Crystal	Symmetry	Functional	Result
hexagonal GaRhTa	No. 187	DFT-r2SCAN	occupation n_4p per Ga atom 2.4; mean energy of the filled gallium 4p states measured from the Fermi level -3.56 eV
Mn5Co24	I-43m	DFT-r2SCAN	occupation n_3d per Mn atom 5.7; mean energy of the filled manganese 3d states measured from the Fermi level -2.52 eV; occupation n_3d per Co atom 7.8; mean energy of the filled cobalt 3d states measured from the Fermi level -2.95 eV
Y(HSeO3)(SeO3)·2H2O	P212121	r²SCAN+rVV10	occupation n_2p per O atom 4.9; mean energy of the filled oxygen 2p states measured from the valence band edge -2.59 eV
hexagonal Ga2IrHf6	No. 189	DFT-r2SCAN	occupation n_4p per Ga atom 2.5; mean energy of the filled gallium 4p states measured from the Fermi level -2.33 eV
tetragonal Zn2AgCu	No. 123	DFT-r2SCAN	occupation n_3d per Cu atom 9.8; mean energy of the filled copper 3d states measured from the Fermi level -3.45 eV; occupation n_4d per Ag atom 9.9; mean energy of the filled silver 4d states measured from the Fermi level -5.38 eV; occupation n_3d per Zn atom 10; mean energy of the filled zinc 3d states measured from the Fermi level -7.78 eV
tetragonal SnZrMg	No. 129	DFT-r2SCAN	occupation n_4d per Zr atom 3.3; mean energy of the filled zirconium 4d states measured from the Fermi level -1.73 eV; occupation n_5s per Sn atom 1.4; mean energy of the filled tin 5s states measured from the Fermi level -8.11 eV; occupation n_5p per Sn atom 3.4; mean energy of the filled tin 5p states measured from the Fermi level -2.94 eV
Y2Te5	Cmcm	r²SCAN+rVV10	occupation n_4d per Y atom 2.0; occupation n_5s per Te atom 1.8; mean energy of the filled tellurium 5s states measured from the Fermi level -11.41 eV; occupation n_5p per Te atom 4.3; mean energy of the filled tellurium 5p states measured from the Fermi level -3.06 eV
monoclinic Sn3Ce4Si	No. 6	DFT-r2SCAN	occupation n_5d per Ce atom 2.2; mean energy of the filled cerium 5d states measured from the Fermi level -1.69 eV; occupation n_4f per Ce atom 1.1; mean energy of the filled cerium 4f states measured from the Fermi level -0.42 eV; occupation n_5s per Sn atom 1.3; mean energy of the filled tin 5s states measured from the Fermi level -7.34 eV